| crystal | system | theory | remark | result |
|---|---|---|---|---|
| a 2-atom Fe cluster on bare InP(110) | lowest form found, including any reaction with the surface | rev-vdW-DF2 | the same calculation in r2SCAN+rVV10 missed its lab check; an atom lies within the surface; the lowest form lies wholly beneath the top layer; it reacts with the surface, and a lower structure may well be missing | per-atom dissociation energy of the supported cluster into isolated adatoms 0.14 eV; formation energy per atom with respect to bulk metal 1.01 eV; average binding energy per atom of the supported cluster, free-atom reference (positive = bound) 4.02 eV |
| Pt_3/ML-MoSe2 (ML = monolayer) | lowest form found, unreacted with the surface | r2SCAN+rVV10 | this method missed its lab check | per-atom dissociation energy of the supported cluster into isolated adatoms 0.56 eV; energy required to detach a single atom from the cluster onto the bare surface as an isolated adatom 1.45 eV; formation energy per atom with respect to bulk metal 2.58 eV; average binding energy per atom of the supported cluster, free-atom reference (positive = bound) 3.53 eV |
| a 6-atom Sn cluster on Ag(111) | lowest form found, unreacted with the surface | RPBE | the same calculation in r2SCAN+rVV10 missed its lab check | per-atom dissociation energy of the supported cluster into isolated adatoms 0.61 eV; energy required to detach a single atom from the cluster onto the bare surface as an isolated adatom 0.62 eV; average binding energy per atom of the supported cluster, free-atom reference (positive = bound) 2.85 eV; reaction energy for dissociation into adsorbed fragments of 4 and 2 atoms 0.63 eV; reaction energy for dissociation into adsorbed fragments of 3 and 3 atoms 0.46 eV |
| Rh_3 on unpassivated Si(100) p(2×2) (buckled-dimer reconstruction) | lowest form found, including any reaction with the surface | DFT-PBEsol | the same calculation in r2SCAN+rVV10 missed its lab check; an atom lies within the surface; the lowest form lies wholly beneath the top layer; it reacts with the surface, and a lower structure may well be missing | per-atom dissociation energy of the supported cluster into isolated adatoms 0.86 eV; formation energy per atom with respect to bulk metal -0.80 eV |
| Co_3 cluster on α-cristobalite SiO2(101) with 4.9 single silanols per nm² | lowest form found, unreacted with the surface | DFT-PBEsol | the same calculation in r2SCAN+rVV10 missed its lab check; may include a change of the surface itself; rests on an intact structure that is metastable against reacting with the surface | per-atom dissociation energy of the supported cluster into isolated adatoms 1.82 eV; energy required to detach a single atom from the cluster onto the bare surface as an isolated adatom 2.56 eV; formation energy per atom with respect to bulk metal 3.19 eV; average binding energy per atom of the supported cluster, free-atom reference (positive = bound) 2.63 eV |
| 4-atom magnesium cluster on the (110) surface of tantalum | lowest form found, unreacted with the surface | DFT-PBEsol | the same calculation in r2SCAN+rVV10 missed its lab check; a larger cell may hold a lower, longer shape | per-atom dissociation energy of the supported cluster into isolated adatoms 0.00 eV; energy required to detach a single atom from the cluster onto the bare surface as an isolated adatom 0.05 eV; formation energy per atom with respect to bulk metal -0.43 eV; average binding energy per atom of the supported cluster, free-atom reference (positive = bound) 2.15 eV; reaction energy for dissociation into adsorbed fragments of 2 and 2 atoms 0.03 eV |
| a 3-atom In cluster on θ-TaN(0001), with a full layer of NH in the places of the next N | lowest form found, unreacted with the surface | DFT-PBEsol | the same calculation in r2SCAN+rVV10 missed its lab check; an idealized termination | per-atom dissociation energy of the supported cluster into isolated adatoms -0.17 eV; energy required to detach a single atom from the cluster onto the bare surface as an isolated adatom -0.27 eV; average binding energy per atom of the supported cluster, free-atom reference (positive = bound) 1.84 eV |
| 5-atom Ta cluster on β-Si3N4(10-10) with 4.5 NH2 and 4.5 NH per nm² | lowest form found, unreacted with the surface | rev-vdW-DF2 | the same calculation in r2SCAN+rVV10 missed its lab check; may include a change of the surface itself; a much lower form may have been missed; rests on an intact structure that is metastable against reacting with the surface; the flat form may be barely stable, or a saddle; the flat form isn't level | per-atom dissociation energy of the supported cluster into isolated adatoms 3.62 eV; energy required to detach a single atom from the cluster onto the bare surface as an isolated adatom 5.03 eV; formation energy per atom with respect to bulk metal 2.82 eV; average binding energy per atom of the supported cluster, free-atom reference (positive = bound) 5.44 eV; reaction energy for dissociation into adsorbed fragments of 3 and 2 atoms 5.88 eV |